DFT results

r2SCAN on HSE06 geometries predicts that the Ga–Mg complex (Ga_Al–Mg_Al) in theta-Al2O3 (charge 0, spin 1/2, on the Al site with 4 O at a mean 1.77 Å and the Al site with 6 O at a mean 1.93 Å, about C1 symmetry, nucleus: O with 2 Al at 1.72 to 1.73 Å and 1 Mg at 1.96 Å, 2.87 Å from the atom with the most spin) (remark: HSE06, which gave the structure, may spread the hole too far; in a test radical the isotropic part was over 25% off the all-electron value) has an isotropic ¹⁷O hyperfine constant A_iso of -8.45 MHz and an axial component of the ¹⁷O hyperfine tensor, (A∥ − A_iso)/2 of -9.89 MHz.

DD-PBE0 on HSE06 geometries gives La on Hf's site next to Y on Hf's site in monoclinic HfO2 [P21/c] (charge -1, spin 1/2, about C1 symmetry, nucleus: O with 3 Hf at 2.13 to 2.21 Å and 1 La at 2.43 Å, 4.44 Å from the atom with the most spin) (remark: this charge is never the stable one) an isotropic ¹⁷O hyperfine constant A_iso of -3.30 MHz, an axial component of the ¹⁷O hyperfine tensor, (A∥ − A_iso)/2 of -2.21 MHz, an electric quadrupole interaction constant eQV_zz/h of O-17 of 0.94 MHz and a spin density integrated over the atom's Voronoi cell of 0.012 electrons.